r2SCAN+rVV10 predicts that Ti₂₀.₄Zr₈.₂Pb₇.₁O₆₄.₃ glass (remark: a learned potential made the glass) has a density of 5.37 g/cm³.
r2SCAN+rVV10 gives Al₂₂.₂Hf₉.₆Ti₅.₂O₆₃ glass (remark: a learned potential made the glass) a density of 5.297 g/cm³, a Young's modulus of 149.652 GPa, a mean coordination of the cations of 5.232, a mean bond length of 1.926 Å and a formation energy of -3.376 eV/atom.
r2SCAN+rVV10 predicts that amorphous Ta54Si18Hf17Al11 oxide (remark: a learned potential made the glass) has a density of 6.54 g/cm³.
r2SCAN+rVV10 predicts that amorphous Sn72Hf28 oxide (remark: a learned potential made the glass) has a density of 7.284 g/cm³, a Young's modulus of 122.627 GPa, a mean coordination of the cations of 6.020, a mean bond length of 2.079 Å and a formation energy of -2.271 eV/atom.
r2SCAN+rVV10 gives amorphous Hf80Y11Ti9 oxide (remark: a learned potential made the glass) a density of 8.55 g/cm³.
r2SCAN+rVV10 gives Sn₂₄.₂Zn₁₃.₆O₆₂.₁ glass (remark: a learned potential made the glass) a density of 6.34 g/cm³.
r2SCAN+rVV10 gives Zr₁₈.₇Ta₈.₈Al₅.₂O₆₇.₃ glass (remark: a learned potential made the glass) a density of 6.02 g/cm³.
r2SCAN meta-GGA predicts that CoSiB glass (atomic ratio Co:Si:B = 62:12:26) (remark: a learned potential made the glass) has a density of 7.56 g/cm³.
r2SCAN meta-GGA predicts that FeAlB glass (atomic ratio Fe:Al:B = 72:5:23) (remark: a learned potential made the glass) has a density of 7.020 g/cm³, a mean coordination of 12.11, a mean bond length of 2.460 Å and a formation energy of -0.018 eV/atom.
a learned potential predicts that amorphous Si38Al34Y28 oxynitride with 31% N has a density of 3.615 g/cm³, a number density of 79.733 atoms/nm³ and a mean coordination of the cations of 4.783.
r2SCAN+rVV10 predicts that Zn₂₃.₂Ga₁₆.₇Hf₃.₉O₅₆.₁ glass (remark: a learned potential made the glass) has a density of 5.90 g/cm³.
r2SCAN meta-GGA predicts that TaCuN glass (atomic ratio Ta:Cu:N = 51:27:22) (remark: a learned potential made the glass) has a density of 13.5 g/cm³.